compound; system; method; remark; result
gaseous YFCl2; name: dichlorofluoroyttrium; binary-encounter-Bethe (BEB) theory on Hartree-Fock orbitals with an ωB97M-V threshold; "not checked against measurements; Hartree-Fock's electronic state may differ from DFT's"; "total electron-impact ionization cross section at 100 eV 10.5 Å²; total electron-impact ionization cross section at 200 eV 8.47 Å²; total electron-impact ionization cross section at 500 eV 5.04 Å²; total electron-impact ionization cross section at 1000 eV 3.08 Å²"
the 180° domain wall on (010) in polar orthorhombic (Pca21) Hf0.5Zr0.5O2; with the tetragonal pattern reversed and the polar layers shifted by half a cell, cations ordered in planes that alternate along c; r2SCAN+rVV10; -; "average length of the bonds formed by Hf within a ferroelectric domain 2.144 angstrom; average length of the bonds formed by Zr within a ferroelectric domain 2.159 angstrom; mean Hf bond length at the domain wall 2.144 angstrom; mean Zr bond length at the domain wall 2.161 angstrom; mean bond length lav of Hf at the top of the barrier to domain-wall motion 2.128 angstrom; mean bond length lav of Zr at the top of the barrier to domain-wall motion 2.142 angstrom"